{"compound": "L12 FePd3", "space_group": "Pm-3m", "method": "r2SCAN", "volume per atom [Å³ per atom]": 14.4}
{"compound": "Pd4Te3Br4", "space_group": "P-1", "method": "r²SCAN+rVV10", "volume per atom [Å³ per atom]": 26.9}
{"compound": "CsCaPO4", "space_group": "P21/m", "method": "r2SCAN", "volume per atom [Å³ per atom]": 17.2}
{"compound": "Mg2Zr3Pd3", "space_group": "P63/mcm", "method": "r2SCAN", "volume per atom [Å³ per atom]": 18.8}